Calculated properties

compound, symmetry, theory, result
CaZn2, Fd-3m, r²SCAN, ⟨V_Bader⟩(Ca) 14.6 Å3; ⟨V_Bader⟩(Zn) 22.1 Å3
Br6HgKMn, P-31c, r²SCAN+U+rVV10, ⟨V_Bader⟩(K) 22.1 Å3; ⟨V_Bader⟩(Hg) 20.8 Å3; ⟨V_Bader⟩(Mn) 11.2 Å3; ⟨V_Bader⟩(Br) 38.6 Å3
BaFLaS2, P4/nmm, r²SCAN+rVV10, ⟨V_Bader⟩(Ba) 24.5 Å3; ⟨V_Bader⟩(La) 22.2 Å3; ⟨V_Bader⟩(S) 33.9 Å3; ⟨V_Bader⟩(F) 14.2 Å3
ZrCrAs, P-62m, r²SCAN, ⟨V_Bader⟩(Zr) 15.0 Å3; ⟨V_Bader⟩(Cr) 13.5 Å3; ⟨V_Bader⟩(As) 21.8 Å3
Ba3BiLaS6, R-3c, r²SCAN+rVV10, ⟨V_Bader⟩(Ba) 27.1 Å3; ⟨V_Bader⟩(La) 22.5 Å3; ⟨V_Bader⟩(Bi) 20.2 Å3; ⟨V_Bader⟩(S) 31.8 Å3
AuP10, P-1, r²SCAN+rVV10, ⟨V_Bader⟩(Au) 25.2 Å3; ⟨V_Bader⟩(P) 20.9 Å3
BiNd2, I4/mmm, r²SCAN+rVV10, ⟨V_Bader⟩(Nd) 26.2 Å3; ⟨V_Bader⟩(Bi) 42.6 Å3
HfRu2Y, P4/mmm, r²SCAN, ⟨V_Bader⟩(Y) 13.2 Å3; ⟨V_Bader⟩(Hf) 14.1 Å3; ⟨V_Bader⟩(Ru) 22.4 Å3
FrGaSeS, P-1, r²SCAN+rVV10, ⟨V_Bader⟩(Fr) 43.7 Å3; ⟨V_Bader⟩(Ga) 13.1 Å3; ⟨V_Bader⟩(Se) 39.6 Å3; ⟨V_Bader⟩(S) 34.8 Å3
InBr2, Pnna, r²SCAN+rVV10, ⟨V_Bader⟩(In) 24.4 Å3; ⟨V_Bader⟩(Br) 39.3 Å3
O6Sc2W, P321, r²SCAN, ⟨V_Bader⟩(Sc) 8.5 Å3; ⟨V_Bader⟩(W) 8.5 Å3; ⟨V_Bader⟩(O) 13.3 Å3
BaCo2O4, Pmmn, r²SCAN+U, ⟨V_Bader⟩(Ba) 24.8 Å3; ⟨V_Bader⟩(Co) 7.3 Å3; ⟨V_Bader⟩(O) 11.7 Å3
Ge3Ni5, Cmmm, r²SCAN, ⟨V_Bader⟩(Ni) 11.0 Å3; ⟨V_Bader⟩(Ge) 13.0 Å3
Ti5ZnSn3, P63/mcm, r²SCAN, ⟨V_Bader⟩(Ti) 12.3 Å3; ⟨V_Bader⟩(Zn) 17.9 Å3; ⟨V_Bader⟩(Sn) 27.5 Å3
CoFe3Rh12, P4/mmm, r²SCAN, ⟨V_Bader⟩(Fe) 9.9 Å3; ⟨V_Bader⟩(Co) 10.1 Å3; ⟨V_Bader⟩(Rh) 14.6 Å3
As2BiSc6Te3, C2/m, r²SCAN, ⟨V_Bader⟩(Sc) 12.1 Å3; ⟨V_Bader⟩(Bi) 38.1 Å3; ⟨V_Bader⟩(As) 32.1 Å3; ⟨V_Bader⟩(Te) 38.1 Å3
CaPt2GaGe, P4/nmm, r²SCAN, ⟨V_Bader⟩(Ca) 13.6 Å3; ⟨V_Bader⟩(Pt) 24.7 Å3; ⟨V_Bader⟩(Ga) 14.8 Å3; ⟨V_Bader⟩(Ge) 15.7 Å3
Nb2TaTi, P4/mmm, r²SCAN, ⟨V_Bader⟩(Ti) 12.1 Å3; ⟨V_Bader⟩(Ta) 20.1 Å3; ⟨V_Bader⟩(Nb) 19.5 Å3
BiBr8Hg2Rb, P-1, r²SCAN+rVV10, ⟨V_Bader⟩(Rb) 30.4 Å3; ⟨V_Bader⟩(Bi) 21.8 Å3; ⟨V_Bader⟩(Hg) 23.8 Å3; ⟨V_Bader⟩(Br) 38.0 Å3
CrF6KMn, P-31c, r²SCAN+U, ⟨V_Bader⟩(K) 20.6 Å3; ⟨V_Bader⟩(Mn) 10.4 Å3; ⟨V_Bader⟩(Cr) 7.5 Å3; ⟨V_Bader⟩(F) 16.3 Å3
NiTi2V2, I4/mmm, r²SCAN, ⟨V_Bader⟩(Ti) 11.3 Å3; ⟨V_Bader⟩(V) 14.8 Å3; ⟨V_Bader⟩(Ni) 17.9 Å3
Ca2RhN2, C2/m, r²SCAN, ⟨V_Bader⟩(Ca) 12.9 Å3; ⟨V_Bader⟩(Rh) 23.1 Å3; ⟨V_Bader⟩(N) 14.9 Å3
Al3AuCa2Ga4, P-4m2, r²SCAN, ⟨V_Bader⟩(Ca) 14.6 Å3; ⟨V_Bader⟩(Au) 27.1 Å3; ⟨V_Bader⟩(Ga) 25.9 Å3; ⟨V_Bader⟩(Al) 13.1 Å3
CuFe2Pt, Pmmn, r²SCAN, ⟨V_Bader⟩(Fe) 10.7 Å3; ⟨V_Bader⟩(Pt) 18.7 Å3; ⟨V_Bader⟩(Cu) 11.3 Å3
Au2Ga3Mg3Rh, P-62m, r²SCAN, ⟨V_Bader⟩(Mg) 5.9 Å3; ⟨V_Bader⟩(Rh) 22.6 Å3; ⟨V_Bader⟩(Au) 29.4 Å3; ⟨V_Bader⟩(Ga) 17.6 Å3
Na2O5TiV, Cmc21, r²SCAN+U, ⟨V_Bader⟩(Na) 8.2 Å3; ⟨V_Bader⟩(Ti) 7.2 Å3; ⟨V_Bader⟩(V) 7.6 Å3; ⟨V_Bader⟩(O) 14.9 Å3
CrF6MgTl, Ima2, r²SCAN+U, ⟨V_Bader⟩(Tl) 33.6 Å3; ⟨V_Bader⟩(Mg) 4.4 Å3; ⟨V_Bader⟩(Cr) 7.4 Å3; ⟨V_Bader⟩(F) 14.6 Å3
CsCuLu2S4, Cmcm, r²SCAN, ⟨V_Bader⟩(Cs) 31.6 Å3; ⟨V_Bader⟩(Lu) 14.3 Å3; ⟨V_Bader⟩(Cu) 13.0 Å3; ⟨V_Bader⟩(S) 28.2 Å3
CoO6RhY2, P21/c, r²SCAN+U, ⟨V_Bader⟩(Y) 11.6 Å3; ⟨V_Bader⟩(Co) 7.3 Å3; ⟨V_Bader⟩(Rh) 11.5 Å3; ⟨V_Bader⟩(O) 11.1 Å3
Ca6NPt2, P21/c, r²SCAN, ⟨V_Bader⟩(Ca) 17.0 Å3; ⟨V_Bader⟩(Pt) 54.8 Å3; ⟨V_Bader⟩(N) 19.9 Å3
Sr4CuTi3O12, Im-3m, r²SCAN, ⟨V_Bader⟩(Sr) 15.4 Å3; ⟨V_Bader⟩(Cu) 7.1 Å3; ⟨V_Bader⟩(Ti) 6.6 Å3; ⟨V_Bader⟩(O) 12.2 Å3
PV2, Pnma, r²SCAN, ⟨V_Bader⟩(V) 10.3 Å3; ⟨V_Bader⟩(P) 17.1 Å3